Computed values

Formula; System; Functional; Remark; Bond dissociation energy at 0 K [eV]
gas-phase dissociation As(NH2)(NHtBu)2 → As(NH2)(NHtBu) + NHtBu; -; PBE0-D3(BJ)//ωB97X-D3(BJ); not checked against measurements; 2.65
gas-phase dissociation AlMe2(iPr-amd) → AlMe2 + iPr-amd; iPr-amd: N,N'-diisopropylacetamidinato; PBE0-D3(BJ)//ωB97X-D3(BJ); not checked against measurements; 5.07
gas-phase dissociation VH(NHMe)3 → VH(NHMe)2 + NHMe; -; B2GP-PLYP-D3(BJ)//ωB97X-D3(BJ); not checked against measurements; 3.36
the gas-phase dissociation LaCp2(SH) → LaCp(SH) + Cp; -; ωB97M-V//ωB97X-D3(BJ); not checked against measurements; 4.57
gas-phase dissociation Zr(OMe)4(NHMe2) → Zr(OMe)3(NHMe2) + OCH3; -; PBE0-D3(BJ)//ωB97X-D3(BJ); not checked against measurements; 4.60
gas-phase dissociation SiMe3(CF3) → SiMe2(CF3) + CH3; -; CCSD(T)//ωB97X-D3(BJ); not checked against measurements; 4.01
the gas-phase dissociation BCl2(NEt2) → BCl(NEt2) + Cl; -; CCSD(T)//ωB97X-D3(BJ); not checked against measurements; 5.16
MoCl5(NiPr2) → MoCl4(NiPr2) + Cl (gas phase); -; PBE0-D3(BJ)//ωB97X-D3(BJ); not checked against measurements; 1.03
gas-phase dissociation Y(NH2)(OiPr)2 → Y(NH2)(OiPr) + OiPr; -; r2SCAN-D4//ωB97X-D3(BJ); not checked against measurements; 4.67
the gas-phase dissociation VH(vinyl)3 → VH(vinyl)2 + C2H3; -; PBE0-D3(BJ)//ωB97X-D3(BJ); not checked against measurements; 2.10
gas-phase dissociation CuH(vtms) → Cu(vtms) + H; vtms: vinyltrimethylsilane; CCSD(T)//ωB97X-D3(BJ); not checked against measurements; 3.61
gas-phase dissociation Mn(OH)(hfac) → Mn(hfac) + OH; hfac: hexafluoroacetylacetonato; PBE0-D3(BJ)//ωB97X-D3(BJ); not checked against measurements; 4.19
gas-phase dissociation Hf(NMe2)3(OAc) → Hf(NMe2)2(OAc) + NMe2; -; r2SCAN-D4//ωB97X-D3(BJ); not checked against measurements; 3.93
the gas-phase dissociation Pd(NH2)(acac) → Pd(NH2) + acac; acac: acetylacetonato; ωB97M-V//ωB97X-D3(BJ); not checked against measurements; 2.76
gas-phase dissociation SnMe2(NMe2) → SnMe(NMe2) + CH3; -; CCSD(T)//ωB97X-D3(BJ); not checked against measurements; 1.16
NbCl5·THF(g) → NbCl4·THF(g) + Cl(g); thf: tetrahydrofuran; ωB97M-V//ωB97X-D3(BJ); not checked against measurements; 2.72